r²SCAN+U gives NaLi2PuCl6 (space group R3) a μ_Pu of 4.72 μ_B.

r²SCAN gives LaMg2SnSi (space group I4mm) a mean Bader charge on lanthanum atoms of 1.41 e, a mean Bader charge on magnesium atoms of 1.49 e, a mean Bader charge on tin atoms of -2.08 e and a mean Bader charge on silicon atoms of -2.31 e.

r²SCAN predicts that Ti3IrTe6 (space group R-3) has an avg. Bader vol. (Ir) of 20.0 Å³, an avg. Bader vol. (Ti) of 11.3 Å³ and an avg. Bader vol. (Te) of 31.8 Å³.

r²SCAN predicts that PdAgAl2 (space group Fm-3m) has a 450 nm reflectance of 56 %, a 550 nm reflectance of 57 %, a 633 nm reflectance of 54 % and a 650 nm reflectance of 53 %.

r²SCAN+rVV10 gives RbCe2S4 (space group Pnma) an electric field gradient Vzz at Rb of -2.02 ×10²¹ V/m², an electric field gradient asymmetry η at the rubidium nucleus of 0.75, a Rb quadrupolar coupling constant CQ (absolute value) of 6.52 MHz and a highest Rb NQR frequency of 3.55 MHz.

r²SCAN predicts that Sr3AgO4 (space group P4/mmm) has a n(Ag 4d) per atom summed over filled states of 9.6, a centre of gravity of the occupied Ag 4d states with respect to the Fermi energy of -3.23 eV, a n(O 2p) per atom summed over filled states of 5.2 and a centre of gravity of the occupied O 2p states with respect to the Fermi energy of -1.75 eV.

r²SCAN+rVV10 gives KAg5Cl8 (space group P-1) an effective electron mass at 14° to the [1−10] direction of 1.4 m0, an electron effective mass at 16° from the normal to the ab plane of 2.1 m0 and an effective electron mass at 31° to the [111] direction of 19 m0.

r²SCAN gives Zr4AsSe5 (space group C2/m) a volume per atom of 23.8 Å^3/atom.

r²SCAN+rVV10 gives RbPuGeS3 (space group P2_1/m) a net magnetization of 0.34 T.

r²SCAN predicts that Sc4Mg3Pd (space group P4/mmm) has a volume-normalised absorption cross-section of a small spherical particle in water over 400–700 nm of 26 μm²/μm³ and a volume-normalised absorption cross-section of a small spherical particle in water over 700–1350 nm of 7.6 μm²/μm³.

r²SCAN gives Zr5AgIn4 (space group P4/mmm) a 450 nm reflectance of 45 %, a 550 nm reflectance of 47 %, a 633 nm reflectance of 48 % and a 650 nm reflectance of 48 %.

r²SCAN predicts that CaZrWO6 (space group P-31c) has a band-gap shift per unit pressure of 11.4 meV/GPa, a calculated bandgap volume deformation potential αV of -1.06 eV, a calculated hydrostatic deformation potential of the lowest direct gap (dE/d ln V) of -0.43 eV and a bulk modulus (K) of 93.3 GPa.